Computed values

Within hybrid DFT (HSE06), triclinic Cu<sub>2</sub>TlRb<sub>2</sub>Cl<sub>6</sub> (P-1) is found to have a highest Cu on-site moment magnitude within atom-centered spheres of 0.41 Bohr magnetons.
orthorhombic GaOF (Pmmn) was studied in r2SCAN+rVV10, where its ratio of bulk to shear moduli (K/G) equals 1.45, its longitudinal acoustic velocity equals 5.33 km/s, its transverse sound velocity equals 3.19 km/s, its average speed of sound equals 3.53 km/s, its Debye temperature equals 478 K and its κ<sub>L</sub>,min equals 1.3 W m-1 K-1.
Within hybrid DFT (HSE06), monoclinic TcK<sub>2</sub>O<sub>4</sub> (C2/m) is found to have a highest Tc on-site moment magnitude within atom-centered spheres of 0.42 Bohr magnetons.
Within DFT (r2SCAN), orthorhombic Al<sub>3</sub>ZnIr<sub>4</sub> (Pmmm) is found to have a (ρλ)_max (worst transport axis) of 19.7 ×10⁻¹⁶ Ω m².